Relaxed structures from a DFT study of these cases:
- tricarbonyl(trimethylenemethane)ruthenium adsorbed on a full inhibitor layer of imidazole (bound by imidazole → C3H3N2* + ½ H2; 4.4 per nm²) on bare Ru(0001)
- the reaction Ru(tmm)(CO)3 → C7H5O3Ru* + H* (by C-H scission; Ru(tmm)(CO)3 = tricarbonyl(trimethylenemethane)ruthenium) at a full inhibitor layer of imidazole (bound by imidazole → C3H3N2* + ½ H2; 4.4 per nm²) on bare Ru(0001)
- the reaction [C3H3N2]* + Ru(tmm)(CO)3 → [C3H3N2]Ru(tmm)(CO)2* + CO (Ru(tmm)(CO)3 = tricarbonyl(trimethylenemethane)ruthenium) at a full inhibitor layer of imidazole (bound by imidazole → C3H3N2* + ½ H2; 4.4 per nm²) on bare Ru(0001)
- the reaction Ru(tmm)(CO)3 → Ru(tmm)(CO)2* + CO* (Ru(tmm)(CO)3 = tricarbonyl(trimethylenemethane)ruthenium) at a full inhibitor layer of imidazole (bound by imidazole → C3H3N2* + ½ H2; 4.4 per nm²) on bare Ru(0001)
- tricarbonyl(trimethylenemethane)ruthenium adsorbed on a full inhibitor layer of imidazole (bound by imidazole → C3H3N2* + ½ H2; 4.4 per nm²), less one molecule per cell, on bare Ru(0001)
- the reaction Ru(tmm)(CO)3 → C7H5O3Ru* + H* (by C-H scission; Ru(tmm)(CO)3 = tricarbonyl(trimethylenemethane)ruthenium) at a full inhibitor layer of imidazole (bound by imidazole → C3H3N2* + ½ H2; 4.4 per nm²), less one molecule per cell, on bare Ru(0001)
- the reaction Ru(tmm)(CO)3 → Ru(tmm)(CO)2* + CO* (Ru(tmm)(CO)3 = tricarbonyl(trimethylenemethane)ruthenium) at a full inhibitor layer of imidazole (bound by imidazole → C3H3N2* + ½ H2; 4.4 per nm²), less one molecule per cell, on bare Ru(0001)
- the reaction [C3H3N2]* + Ru(tmm)(CO)3 → [C3H3N2]Ru(tmm)(CO)2* + CO (Ru(tmm)(CO)3 = tricarbonyl(trimethylenemethane)ruthenium) at a full inhibitor layer of imidazole (bound by imidazole → C3H3N2* + ½ H2; 4.4 per nm²), less one molecule per cell, on bare Ru(0001)

They can include metastable forms and reference structures, such as a clean host or a free molecule. Learned potentials proposed many of the starting structures, and made any amorphous part.

A slab (C28H27N14O3Ru101), relaxed in r2SCAN+rVV10 with the first 50 atoms held:
173
Lattice="13.485 0 0 -6.7425 11.6784 0 0 0 27.5" pbc="T T F"
Ru 0 1.557 6
Ru 2.697 1.557 6
Ru 5.394 1.557 6
Ru 8.091 1.557 6
Ru 10.788 1.557 6
Ru -1.349 3.893 6
Ru 1.348 3.893 6
Ru 4.045 3.893 6
Ru 6.742 3.893 6
Ru 9.439 3.893 6
Ru -2.697 6.229 6
Ru 0 6.229 6
Ru 2.697 6.229 6
Ru 5.394 6.229 6
Ru 8.091 6.229 6
Ru -4.046 8.564 6
Ru -1.349 8.564 6
Ru 1.348 8.564 6
Ru 4.045 8.564 6
Ru 6.742 8.564 6
Ru -5.394 10.9 6
Ru -2.697 10.9 6
Ru 0 10.9 6
Ru 2.697 10.9 6
Ru 5.394 10.9 6
Ru 1.348 0.779 8.126
Ru 4.045 0.779 8.126
Ru 6.742 0.779 8.126
Ru 9.439 0.779 8.126
Ru 12.136 0.779 8.126
Ru 0 3.114 8.126
Ru 2.697 3.114 8.126
Ru 5.394 3.114 8.126
Ru 8.091 3.114 8.126
Ru 10.788 3.114 8.126
Ru -1.349 5.45 8.126
Ru 1.348 5.45 8.126
Ru 4.045 5.45 8.126
Ru 6.742 5.45 8.126
Ru 9.439 5.45 8.126
Ru -2.697 7.786 8.126
Ru 0 7.786 8.126
Ru 2.697 7.786 8.126
Ru 5.394 7.786 8.126
Ru 8.091 7.786 8.126
Ru -4.046 10.121 8.126
Ru -1.349 10.121 8.126
Ru 1.348 10.121 8.126
Ru 4.045 10.121 8.126
Ru 6.742 10.121 8.126
Ru 0.008 6.245 10.229
Ru 5.393 6.235 10.24
Ru -4.036 8.565 10.24
Ru 6.746 8.555 10.245
Ru -5.402 10.906 10.242
Ru -2.688 10.895 10.238
Ru 2.695 10.898 10.249
Ru 5.394 10.904 10.244
Ru -0.02 1.553 10.256
Ru 2.712 1.571 10.251
Ru 5.395 1.562 10.257
Ru 8.095 1.573 10.253
Ru 10.793 1.568 10.276
Ru -1.355 3.885 10.281
Ru 1.346 3.884 10.259
Ru 4.045 3.901 10.251
Ru 6.745 3.891 10.253
Ru 9.443 3.876 10.276
Ru -2.686 6.231 10.256
Ru 2.703 6.221 10.255
Ru 8.101 6.227 10.251
Ru -1.338 8.569 10.255
Ru 1.349 8.569 10.251
Ru 4.051 8.562 10.25
Ru 0.008 10.879 10.26
Ru 1.376 0.789 12.244
Ru 4.076 0.738 12.29
Ru 6.759 0.767 12.257
Ru 9.431 0.807 12.272
Ru -0.022 3.079 12.329
Ru 5.382 3.097 12.311
Ru 9.463 5.436 12.261
Ru -1.305 5.479 12.281
Ru 1.344 5.494 12.328
Ru 4.035 5.495 12.296
Ru 6.742 5.484 12.288
Ru -2.718 7.773 12.325
Ru 0.035 7.779 12.339
Ru 2.702 7.791 12.299
Ru 5.378 7.775 12.295
Ru 8.112 7.791 12.293
Ru 4.034 10.101 12.278
Ru 6.779 10.097 12.283
Ru -4.066 10.158 12.264
Ru -1.38 10.153 12.331
Ru 1.337 10.169 12.343
Ru 12.099 0.734 12.371
Ru 2.667 3.103 12.371
Ru 8.052 3.125 12.384
Ru 10.791 3.132 12.403
H 2.659 4.747 13.313
C 0.377 6.402 13.94
H 8.217 6.878 14.111
N -2.21 11.016 14.13
H -0.616 5.969 14.238
H -4.006 9.727 14.228
H 1.975 1.257 14.309
C 1.778 2.339 14.342
C 5.547 4.593 14.299
N -3.241 7.679 14.349
C 5.497 9.379 14.323
N 1.166 10.734 14.334
N 0.446 2.794 14.425
N 5.642 3.23 14.419
N 6.734 5.265 14.407
H -2.704 5.621 14.448
H 3.05 7.029 14.383
N 6.674 10.102 14.402
C 4.38 10.272 14.405
H 9.15 0.833 14.524
C 7.029 3.001 14.512
N 10.835 3.464 14.475
C 7.689 4.245 14.505
H 4.605 5.11 14.504
C -3.541 10.701 14.466
C 6.245 11.416 14.457
N 4.908 11.583 14.486
H 5.514 8.311 14.575
C 8.916 7.521 14.68
H 0.158 0.537 14.763
H 7.396 2.083 14.95
H 8.671 4.474 14.894
H 3.433 10.063 14.884
C 8.54 0.078 15.016
C -2.693 4.722 15.043
C 4.909 0.227 15.1
H 5.895 0.664 15.122
C 1.004 6.906 15.138
H 0.001 9.13 15.061
C 2.544 3.166 15.185
C 0.484 3.829 15.247
C 2.392 7.261 15.237
C 0.582 9.997 15.316
H 10.868 1.553 15.43
C 10.787 2.62 15.543
H 3.584 3.048 15.453
H -0.396 4.386 15.529
C -2.654 8.087 15.502
H -1.615 8.357 15.55
C -3.826 11.375 15.645
N 1.722 4.103 15.719
H 2.631 8.191 15.744
N 3.979 0.449 16.021
N 8.644 7.798 15.954
H -4.721 11.296 16.244
C 10.711 4.571 16.411
C 0.342 6.875 16.417
C 1.573 11.573 16.359
H -0.628 6.389 16.463
C -3.64 8.145 16.478
N 0.805 10.446 16.534
N 10.715 3.242 16.713
Ru 2.221 5.785 16.961
H 0.404 7.771 17.032
H 8.661 0.496 17.186
C 4.016 5.117 17.177
H -2.852 5.337 17.167
O 5.076 4.746 17.373
H -3.532 8.43 17.514
C 2.637 7.267 18.051
C 1.456 4.822 18.435
O 2.902 8.157 18.711
O 0.966 4.289 19.313

A slab (C28H27N14O3Ru101), relaxed in r2SCAN+rVV10 with the first 50 atoms held:
173
Lattice="13.485 0 0 -6.7425 11.6784 0 0 0 27.5" pbc="T T F"
Ru 0 1.557 6
Ru 2.697 1.557 6
Ru 5.394 1.557 6
Ru 8.091 1.557 6
Ru 10.788 1.557 6
Ru -1.349 3.893 6
Ru 1.348 3.893 6
Ru 4.045 3.893 6
Ru 6.742 3.893 6
Ru 9.439 3.893 6
Ru -2.697 6.229 6
Ru 0 6.229 6
Ru 2.697 6.229 6
Ru 5.394 6.229 6
Ru 8.091 6.229 6
Ru -4.046 8.564 6
Ru -1.349 8.564 6
Ru 1.348 8.564 6
Ru 4.045 8.564 6
Ru 6.742 8.564 6
Ru -5.394 10.9 6
Ru -2.697 10.9 6
Ru 0 10.9 6
Ru 2.697 10.9 6
Ru 5.394 10.9 6
Ru 1.348 0.779 8.126
Ru 4.045 0.779 8.126
Ru 6.742 0.779 8.126
Ru 9.439 0.779 8.126
Ru 12.136 0.779 8.126
Ru 0 3.114 8.126
Ru 2.697 3.114 8.126
Ru 5.394 3.114 8.126
Ru 8.091 3.114 8.126
Ru 10.788 3.114 8.126
Ru -1.349 5.45 8.126
Ru 1.348 5.45 8.126
Ru 4.045 5.45 8.126
Ru 6.742 5.45 8.126
Ru 9.439 5.45 8.126
Ru -2.697 7.786 8.126
Ru 0 7.786 8.126
Ru 2.697 7.786 8.126
Ru 5.394 7.786 8.126
Ru 8.091 7.786 8.126
Ru -4.046 10.121 8.126
Ru -1.349 10.121 8.126
Ru 1.348 10.121 8.126
Ru 4.045 10.121 8.126
Ru 6.742 10.121 8.126
Ru -0.005 1.549 10.24
Ru 2.717 1.566 10.248
Ru 5.393 1.561 10.249
Ru 0.004 6.241 10.213
Ru 5.392 6.242 10.246
Ru 8.101 6.228 10.24
Ru -4.035 8.564 10.239
Ru 6.752 8.559 10.243
Ru -5.397 10.902 10.234
Ru -2.691 10.898 10.236
Ru 8.094 1.572 10.264
Ru 10.789 1.57 10.276
Ru -1.361 3.888 10.272
Ru 1.349 3.881 10.252
Ru 4.042 3.896 10.258
Ru 6.746 3.883 10.255
Ru 9.437 3.87 10.277
Ru -2.689 6.223 10.251
Ru 2.71 6.222 10.252
Ru -1.337 8.565 10.25
Ru 1.35 8.562 10.26
Ru 4.053 8.569 10.253
Ru 0.002 10.889 10.254
Ru 2.693 10.898 10.263
Ru 5.383 10.898 10.254
Ru 4.091 0.735 12.304
Ru 6.789 0.725 12.298
Ru 1.382 0.79 12.261
Ru 9.463 0.764 12.317
Ru 12.146 0.766 12.286
Ru -0.029 3.064 12.294
Ru 5.38 3.087 12.304
Ru 9.458 5.437 12.255
Ru -1.318 5.466 12.286
Ru 1.332 5.478 12.307
Ru 4.032 5.47 12.301
Ru 6.751 5.486 12.278
Ru -2.703 7.761 12.312
Ru 0.019 7.759 12.332
Ru 2.699 7.778 12.294
Ru 8.112 7.778 12.268
Ru -1.399 10.142 12.319
Ru 1.326 10.099 12.319
Ru 4.037 10.105 12.325
Ru 6.784 10.13 12.288
Ru -4.068 10.151 12.26
Ru 2.667 3.101 12.394
Ru 10.793 3.138 12.405
Ru 8.049 3.153 12.39
Ru 5.398 7.805 12.356
H 2.649 4.74 13.306
C 0.216 6.294 13.876
H -0.793 5.821 14.149
N -2.297 10.963 14.137
N 0.943 11.637 14.074
H 1.723 0.988 14.24
C 1.579 2.101 14.197
C 5.523 4.68 14.247
H -3.933 9.502 14.247
H 8.529 6.737 14.291
H 2.771 6.938 14.292
C 5.493 10.548 14.316
N 0.268 2.576 14.376
N 5.56 3.314 14.408
H 4.595 5.234 14.445
N 6.736 5.304 14.397
N -2.988 7.604 14.366
N 4.389 9.744 14.404
N 6.701 9.899 14.414
H 9.049 1.584 14.508
N 10.873 3.309 14.509
C 7.642 4.243 14.54
C 4.939 8.442 14.484
C 6.338 8.553 14.487
C -3.589 10.518 14.475
H 5.445 11.615 14.535
C 8.844 0.526 14.621
C 6.922 3.039 14.552
H -0.087 9.852 14.665
H -2.895 5.415 14.835
C 0.803 10.45 14.761
C 2.439 2.972 14.916
C 9.274 7.271 14.881
H 7.023 7.819 14.874
H 7.229 2.105 14.987
H 8.625 4.42 14.956
H 4.392 7.654 14.971
C 4.691 0.268 15.059
H 5.604 0.834 15.058
H 11.227 1.31 15.135
C 0.802 6.75 15.109
H 3.477 2.833 15.177
C 0.391 3.65 15.158
C 2.176 7.148 15.195
C 10.738 4.448 15.28
H -1.284 8.429 15.344
C 11.072 2.33 15.432
C -2.286 8.057 15.443
N 1.647 3.926 15.517
H -0.461 4.217 15.495
C -3.972 11.21 15.617
H 2.385 8.099 15.681
C 2.497 11.367 15.673
N 1.696 10.301 15.754
N 3.731 0.411 15.972
N 9.155 7.476 16.183
H -4.877 11.07 16.19
C 0.188 6.617 16.401
H 3.294 11.536 16.381
H -0.763 6.1 16.465
C -3.112 7.969 16.549
C 10.837 4.083 16.602
N 11.055 2.734 16.688
Ru 2.136 5.575 16.823
C 3.947 4.952 17.021
H 0.248 7.479 17.061
O 5.011 4.615 17.255
H 10.749 4.709 17.478
H -2.895 8.246 17.57
C 2.525 7.021 17.96
C 1.422 4.509 18.258
O 2.769 7.894 18.652
O 0.958 3.931 19.121

A slab (C21H21N14Ru100), relaxed in r2SCAN+rVV10 with the first 50 atoms held:
156
Lattice="13.485 0 0 -6.7425 11.6784 0 0 0 25" pbc="T T F"
Ru 0 1.557 6
Ru 2.697 1.557 6
Ru 5.394 1.557 6
Ru 8.091 1.557 6
Ru 10.788 1.557 6
Ru -1.349 3.893 6
Ru 1.348 3.893 6
Ru 4.045 3.893 6
Ru 6.742 3.893 6
Ru 9.439 3.893 6
Ru -2.697 6.229 6
Ru 0 6.229 6
Ru 2.697 6.229 6
Ru 5.394 6.229 6
Ru 8.091 6.229 6
Ru -4.046 8.564 6
Ru -1.349 8.564 6
Ru 1.348 8.564 6
Ru 4.045 8.564 6
Ru 6.742 8.564 6
Ru -5.394 10.9 6
Ru -2.697 10.9 6
Ru 0 10.9 6
Ru 2.697 10.9 6
Ru 5.394 10.9 6
Ru 1.348 0.779 8.126
Ru 4.045 0.779 8.126
Ru 6.742 0.779 8.126
Ru 9.439 0.779 8.126
Ru 12.136 0.779 8.126
Ru 0 3.114 8.126
Ru 2.697 3.114 8.126
Ru 5.394 3.114 8.126
Ru 8.091 3.114 8.126
Ru 10.788 3.114 8.126
Ru -1.349 5.45 8.126
Ru 1.348 5.45 8.126
Ru 4.045 5.45 8.126
Ru 6.742 5.45 8.126
Ru 9.439 5.45 8.126
Ru -2.697 7.786 8.126
Ru 0 7.786 8.126
Ru 2.697 7.786 8.126
Ru 5.394 7.786 8.126
Ru 8.091 7.786 8.126
Ru -4.046 10.121 8.126
Ru -1.349 10.121 8.126
Ru 1.348 10.121 8.126
Ru 4.045 10.121 8.126
Ru 6.742 10.121 8.126
Ru 2.699 1.555 10.247
Ru 5.389 1.557 10.247
Ru 1.352 3.895 10.243
Ru 4.043 3.888 10.246
Ru -2.694 6.229 10.25
Ru 8.102 6.231 10.247
Ru -4.041 8.575 10.247
Ru -1.338 8.562 10.242
Ru 4.04 8.574 10.24
Ru 6.747 8.56 10.233
Ru -2.69 10.892 10.247
Ru 0.01 1.554 10.256
Ru 8.089 1.568 10.254
Ru 10.79 1.561 10.259
Ru -1.352 3.893 10.266
Ru 6.748 3.887 10.253
Ru 9.432 3.885 10.264
Ru 0.007 6.227 10.254
Ru 2.707 6.236 10.25
Ru 5.401 6.23 10.254
Ru 1.358 8.553 10.259
Ru -5.4 10.905 10.269
Ru 0.002 10.891 10.251
Ru 2.7 10.893 10.258
Ru 5.398 10.899 10.266
Ru 6.778 0.721 12.295
Ru 9.437 0.744 12.291
Ru 1.371 0.77 12.288
Ru 4.054 0.762 12.306
Ru 12.157 0.821 12.322
Ru 0.005 3.135 12.296
Ru 2.699 3.119 12.317
Ru 5.381 3.091 12.302
Ru 10.777 3.109 12.343
Ru 9.473 5.445 12.271
Ru -1.364 5.472 12.277
Ru 1.406 5.484 12.35
Ru 4.049 5.47 12.266
Ru 6.782 5.469 12.294
Ru -2.672 7.733 12.305
Ru 0.029 7.786 12.271
Ru 2.691 7.789 12.292
Ru 5.41 7.769 12.31
Ru 8.1 7.789 12.266
Ru -4.041 10.139 12.306
Ru -1.388 10.104 12.316
Ru 1.318 10.092 12.326
Ru 4.07 10.109 12.328
Ru 6.774 10.092 12.342
Ru 8.071 3.143 12.373
H 11.223 0.558 14.105
N -2.378 10.668 14.132
N 0.895 11.595 14.078
C 5.666 4.666 14.293
N -2.566 7.201 14.31
N 11.004 2.673 14.377
C 1.466 2.751 14.382
N 5.606 3.297 14.416
N 0.273 3.436 14.354
C 0.633 4.769 14.418
N 6.927 5.189 14.413
C 5.858 8.033 14.448
C 4.533 8.555 14.421
N 4.589 9.934 14.399
C 5.958 10.222 14.44
H 9.019 1.523 14.536
C 6.938 2.919 14.536
C 2.538 3.682 14.455
C 7.761 4.059 14.523
N 1.972 4.987 14.498
H 4.785 5.28 14.508
N 6.754 9.126 14.478
C 4.336 0.301 14.587
C 8.83 0.458 14.581
C 11.658 1.475 14.559
H 8.882 6.578 14.648
C -3.582 10.128 14.581
H 5.241 0.883 14.656
H 1.49 1.711 14.68
H -0.092 5.51 14.738
H 3.609 8.058 14.712
H -3.726 9.063 14.656
H -0.134 9.819 14.706
C 0.789 10.376 14.721
H 6.297 11.18 14.814
H 7.164 1.947 14.932
H 3.494 3.481 14.917
H 8.749 4.16 14.949
H 6.198 7.098 14.87
H -0.564 7.718 14.913
C -3.608 6.715 15.062
C -1.534 7.338 15.209
N 3.261 0.559 15.38
C -4.205 11.127 15.365
C 11.212 3.36 15.518
C 2.539 11.247 15.575
H 10.871 4.374 15.668
N 1.747 10.181 15.653
N 12.229 1.365 15.771
H -5.132 11.031 15.914
H 3.388 11.386 16.225
N -3.306 6.54 16.336
C 11.946 2.535 16.375
C -1.999 6.927 16.439
H -1.215 2.75 17.383
H -1.471 6.902 17.381

A slab (C21H21N14Ru100), relaxed in r2SCAN+rVV10 with the first 50 atoms held:
156
Lattice="13.485 0 0 -6.7425 11.6784 0 0 0 25" pbc="T T F"
Ru 0 1.557 6
Ru 2.697 1.557 6
Ru 5.394 1.557 6
Ru 8.091 1.557 6
Ru 10.788 1.557 6
Ru -1.349 3.893 6
Ru 1.348 3.893 6
Ru 4.045 3.893 6
Ru 6.742 3.893 6
Ru 9.439 3.893 6
Ru -2.697 6.229 6
Ru 0 6.229 6
Ru 2.697 6.229 6
Ru 5.394 6.229 6
Ru 8.091 6.229 6
Ru -4.046 8.564 6
Ru -1.349 8.564 6
Ru 1.348 8.564 6
Ru 4.045 8.564 6
Ru 6.742 8.564 6
Ru -5.394 10.9 6
Ru -2.697 10.9 6
Ru 0 10.9 6
Ru 2.697 10.9 6
Ru 5.394 10.9 6
Ru 1.348 0.779 8.126
Ru 4.045 0.779 8.126
Ru 6.742 0.779 8.126
Ru 9.439 0.779 8.126
Ru 12.136 0.779 8.126
Ru 0 3.114 8.126
Ru 2.697 3.114 8.126
Ru 5.394 3.114 8.126
Ru 8.091 3.114 8.126
Ru 10.788 3.114 8.126
Ru -1.349 5.45 8.126
Ru 1.348 5.45 8.126
Ru 4.045 5.45 8.126
Ru 6.742 5.45 8.126
Ru 9.439 5.45 8.126
Ru -2.697 7.786 8.126
Ru 0 7.786 8.126
Ru 2.697 7.786 8.126
Ru 5.394 7.786 8.126
Ru 8.091 7.786 8.126
Ru -4.046 10.121 8.126
Ru -1.349 10.121 8.126
Ru 1.348 10.121 8.126
Ru 4.045 10.121 8.126
Ru 6.742 10.121 8.126
Ru 2.693 1.555 10.234
Ru 5.394 1.553 10.249
Ru 1.348 3.891 10.24
Ru 4.041 3.888 10.244
Ru 6.747 3.889 10.247
Ru -2.692 6.231 10.247
Ru 8.101 6.227 10.248
Ru -4.037 8.572 10.246
Ru -1.345 8.575 10.248
Ru 1.361 8.569 10.239
Ru 6.752 8.572 10.229
Ru 0.002 1.546 10.253
Ru 8.084 1.558 10.26
Ru 10.783 1.553 10.255
Ru -1.359 3.889 10.273
Ru 9.433 3.88 10.275
Ru 0.007 6.221 10.255
Ru 2.704 6.224 10.253
Ru 5.396 6.232 10.255
Ru 4.046 8.561 10.261
Ru -5.387 10.903 10.254
Ru -2.69 10.894 10.251
Ru 0.002 10.901 10.261
Ru 2.701 10.898 10.271
Ru 5.401 10.898 10.27
Ru 1.338 0.764 12.268
Ru 4.028 0.803 12.3
Ru 6.766 0.767 12.281
Ru 9.416 0.766 12.323
Ru 12.103 0.814 12.334
Ru -0.002 3.09 12.291
Ru 2.679 3.114 12.331
Ru 5.367 3.097 12.294
Ru 10.761 3.082 12.337
Ru 1.394 5.43 12.316
Ru 9.487 5.443 12.294
Ru -1.367 5.461 12.28
Ru 4.058 5.463 12.271
Ru 6.775 5.467 12.288
Ru -2.67 7.747 12.29
Ru 0.013 7.79 12.255
Ru 2.698 7.779 12.301
Ru 5.433 7.78 12.333
Ru 8.085 7.794 12.259
Ru -4.018 10.119 12.336
Ru -1.358 10.097 12.323
Ru 1.343 10.101 12.324
Ru 4.077 10.079 12.332
Ru 6.8 10.121 12.324
Ru 8.058 3.122 12.372
H 1.495 7.292 13.885
N 11.065 1.418 14.124
H 9.028 6.187 14.244
C 5.606 4.639 14.28
N -2.512 7.099 14.264
N 1.314 9.453 14.299
N 3.867 0.541 14.425
C 1.615 2.714 14.432
N 0.294 3.15 14.395
N 5.561 3.268 14.402
C 0.398 4.524 14.353
N 1.671 5.004 14.433
N 6.854 5.185 14.403
C 6.404 8.288 14.417
N -1.842 10.149 14.446
C -1.707 11.504 14.382
C 6.905 2.901 14.499
C 2.472 3.835 14.461
C 7.701 4.064 14.49
H 4.724 5.253 14.49
C 1.782 8.17 14.524
C 4.984 8.273 14.456
N 4.531 9.612 14.461
N 6.842 9.626 14.455
C -3.244 9.961 14.487
C 5.685 10.343 14.463
C -3.86 11.224 14.461
H 5.99 0.3 14.594
C 9.953 0.693 14.568
H -0.451 5.152 14.619
H 3.233 11.288 14.553
C -3.441 6.171 14.669
H 7.057 7.486 14.743
H 5.69 11.392 14.719
H 1.857 1.729 14.791
C 10.981 2.616 14.802
H -1.677 3.296 14.826
H -4.873 11.429 14.78
H 7.206 1.943 14.897
H 3.446 3.832 14.923
H 8.683 4.183 14.908
H 4.34 7.517 14.884
H -3.656 9.05 14.888
H -0.744 7.803 15.246
C -1.596 7.142 15.273
C 1.354 10.05 15.509
N 9.293 1.339 15.567
C 9.92 2.497 15.717
H 1.116 11.09 15.66
N 2.089 7.936 15.804
N -3.173 5.635 15.859
C -2.015 6.238 16.24
C 1.835 9.111 16.419
H 9.641 3.227 16.462
H -1.541 6.013 17.184
H 2.007 9.246 17.477

A slab (C28H27N14O3Ru101), relaxed in r2SCAN+rVV10 with the first 50 atoms held:
173
Lattice="13.485 0 0 -6.7425 11.6784 0 0 0 27.5" pbc="T T F"
Ru 0 1.557 6
Ru 2.697 1.557 6
Ru 5.394 1.557 6
Ru 8.091 1.557 6
Ru 10.788 1.557 6
Ru -1.349 3.893 6
Ru 1.348 3.893 6
Ru 4.045 3.893 6
Ru 6.742 3.893 6
Ru 9.439 3.893 6
Ru -2.697 6.229 6
Ru 0 6.229 6
Ru 2.697 6.229 6
Ru 5.394 6.229 6
Ru 8.091 6.229 6
Ru -4.046 8.564 6
Ru -1.349 8.564 6
Ru 1.348 8.564 6
Ru 4.045 8.564 6
Ru 6.742 8.564 6
Ru -5.394 10.9 6
Ru -2.697 10.9 6
Ru 0 10.9 6
Ru 2.697 10.9 6
Ru 5.394 10.9 6
Ru 1.348 0.779 8.126
Ru 4.045 0.779 8.126
Ru 6.742 0.779 8.126
Ru 9.439 0.779 8.126
Ru 12.136 0.779 8.126
Ru 0 3.114 8.126
Ru 2.697 3.114 8.126
Ru 5.394 3.114 8.126
Ru 8.091 3.114 8.126
Ru 10.788 3.114 8.126
Ru -1.349 5.45 8.126
Ru 1.348 5.45 8.126
Ru 4.045 5.45 8.126
Ru 6.742 5.45 8.126
Ru 9.439 5.45 8.126
Ru -2.697 7.786 8.126
Ru 0 7.786 8.126
Ru 2.697 7.786 8.126
Ru 5.394 7.786 8.126
Ru 8.091 7.786 8.126
Ru -4.046 10.121 8.126
Ru -1.349 10.121 8.126
Ru 1.348 10.121 8.126
Ru 4.045 10.121 8.126
Ru 6.742 10.121 8.126
Ru -0.001 1.553 10.249
Ru 2.694 1.562 10.236
Ru 5.396 1.552 10.248
Ru 10.778 1.559 10.246
Ru 1.352 3.891 10.249
Ru 8.1 6.225 10.244
Ru -4.036 8.571 10.246
Ru 1.353 8.571 10.249
Ru 4.043 8.568 10.249
Ru 6.749 8.564 10.239
Ru 8.085 1.555 10.265
Ru -1.351 3.892 10.264
Ru 4.038 3.89 10.252
Ru 6.745 3.889 10.252
Ru 9.439 3.881 10.266
Ru -2.689 6.228 10.255
Ru 0.002 6.227 10.259
Ru 2.703 6.229 10.256
Ru 5.396 6.24 10.262
Ru -1.346 8.572 10.251
Ru -5.388 10.897 10.252
Ru -2.69 10.892 10.256
Ru 0.002 10.894 10.27
Ru 2.688 10.897 10.278
Ru 5.391 10.891 10.26
Ru 1.338 0.766 12.263
Ru 4.023 0.811 12.299
Ru 6.76 0.768 12.282
Ru 9.403 0.792 12.318
Ru 12.151 0.771 12.272
Ru -0.014 3.085 12.293
Ru 5.369 3.092 12.299
Ru 10.789 3.065 12.333
Ru 9.477 5.435 12.278
Ru -1.364 5.457 12.291
Ru 1.388 5.466 12.319
Ru 4.053 5.475 12.28
Ru 6.771 5.478 12.287
Ru -2.687 7.723 12.309
Ru 0.014 7.784 12.271
Ru 2.7 7.767 12.274
Ru 8.094 7.785 12.255
Ru -4.03 10.117 12.333
Ru -1.371 10.091 12.337
Ru 4.036 10.112 12.318
Ru 6.781 10.116 12.321
Ru 2.667 3.127 12.353
Ru 8.049 3.128 12.369
Ru 5.407 7.804 12.366
Ru 1.345 10.08 12.36
H 10.073 0.457 14.228
N 10.739 2.545 14.343
C 0.295 4.549 14.33
C 5.617 4.629 14.269
N -2.734 7.1 14.288
N 3.811 0.577 14.42
N 0.215 3.178 14.396
N 5.587 3.261 14.403
N 1.56 5.06 14.425
N 6.857 5.191 14.391
H 8.656 6.565 14.361
N 1.304 9.661 14.391
N 6.651 9.733 14.443
N 4.34 9.85 14.426
N -1.892 10.189 14.447
C 5.535 10.518 14.376
C -1.76 11.545 14.385
C 1.546 2.773 14.466
C 6.939 2.914 14.515
C 2.384 3.908 14.487
C 7.722 4.085 14.499
H 4.733 5.24 14.474
H 1.532 7.499 14.515
C 6.133 8.416 14.484
C 4.72 8.496 14.484
C -3.292 9.998 14.492
C -3.913 11.259 14.458
H 5.929 0.346 14.605
H -0.567 5.17 14.572
H 5.588 11.582 14.606
C 10.022 1.441 14.738
H 1.801 1.794 14.833
H -4.928 11.464 14.776
H 7.24 1.967 14.936
H 8.704 4.212 14.929
C 9.603 6.638 14.892
H 6.73 7.606 14.885
H 4.023 7.771 14.88
H -3.706 9.093 14.905
H 3.352 3.942 14.964
C 1.444 8.46 15.017
H -0.817 7.538 15.156
H 1.2 11.637 15.216
C -1.815 7.156 15.305
C 10.764 3.349 15.441
H -2.248 4.316 15.449
C 1.236 10.58 15.397
N 9.594 1.508 15.997
N 9.734 6.414 16.187
N 1.464 8.581 16.348
C 10.065 2.703 16.446
C -2.452 6.739 16.456
O -0.153 0.977 16.62
C 1.331 9.919 16.591
O 4.312 5.787 16.668
C 3.359 6.314 17.068
O 0.072 4.726 17.227
C 0.709 5.682 17.373
C -0.679 1.357 17.544
H 9.885 3.043 17.454
H -2.042 6.668 17.452
H 1.33 10.328 17.586
Ru 1.857 7.079 17.862
H 2.769 9.53 19.068
C 2.943 8.479 19.262
H 0.306 9.044 19.268
C 0.569 8.01 19.462
H 3.972 8.201 19.451
H -0.235 7.378 19.818
C 1.906 7.691 19.844
C 2.191 6.282 19.872
H 3.209 5.965 20.065
H 1.419 5.604 20.215
